1. orthorhombic As3 S1 Sc4 [Cmmm, no. 65]: HSE06 (remark: without LO-TO splitting) top zone-centre optical mode 294 cm-1
2. monoclinic V5Pt intermetallic [C2/m, no. 12]: r2SCAN (remark: without LO-TO splitting) top zone-centre optical mode 347 cm-1
3. tetragonal Sc3Cu2Zn intermetallic [P4/mmm, no. 123], +1% axial strain in the [110] direction: LDA (remark: without LO-TO splitting) top zone-centre optical mode 242 cm-1
4. tetragonal SrMgZnGa2 intermetallic [I-4m2, no. 119], at a pressure of 3 GPa: PET-OMat-S (machine-learned potential) (remark: without LO-TO splitting) top zone-centre optical mode 251 cm-1
5. orthorhombic ScZnRhO4 (scandium zinc rhodium oxide) [Imma, no. 74], under biaxial strain of +1.5% in the (100) plane: r2SCAN (remark: without LO-TO splitting) top zone-centre optical mode 638 cm-1
6. AuBiOSe [Cmme]: HSE06 (remark: without LO-TO splitting) top zone-centre optical mode 410 cm-1
7. tetragonal ZrNi6Al intermetallic [P4/mmm, no. 123], under biaxial strain of +3% in the (110) plane: r2SCAN (remark: without LO-TO splitting) top zone-centre optical mode 314 cm-1
8. orthorhombic MgCdCu4O6 (magnesium cadmium copper oxide) [Pmm2, no. 25]: PBEsol (remark: without LO-TO splitting) top zone-centre optical mode 566 cm-1
9. tetragonal NiAl4Ga intermetallic [P4/mmm, no. 123]: r2SCAN (remark: without LO-TO splitting) top zone-centre optical mode 347 cm-1
10. inverse perovskite Sr3PbO: SevenNet-l3i5 (machine-learned potential) (remark: without LO-TO splitting) top zone-centre optical mode 222 cm-1
11. orthorhombic Ge1 Hf1 O8 Pb2 [Immm, no. 71]: PET-MAD-S 1.6+D3(BJ) (machine-learned potential) (remark: without LO-TO splitting) top zone-centre optical mode 775 cm-1
12. TiTaNb2Mo4 [R-3m]: PBEsol (remark: without LO-TO splitting) top zone-centre optical mode 267 cm-1